First-principles data

bcc Mo Σ5 (210)[001] symmetrical tilt grain boundary with Cr impurity, one solute atom per 0.89 nm² by PBEsol (remark: the same calculation in r2SCAN missed its lab check) -> min E_seg vs. substitutional solute in bulk Mo (E_seg < 0: segregation favored) -0.50 eV
Zn-Hf codoped zincblende Al₀.₆₇Sc₀.₃₃N with 4.17% and 4.17% of the cations replaced, respectively, stress-free, one quasi-random Al28Sc16Hf2Zn2N48 cell by HSE06 on r2SCAN+rVV10 geometries (remark: not checked against measurements) -> relative energy (wurtzite phase = 0) 119.4 meV per formula unit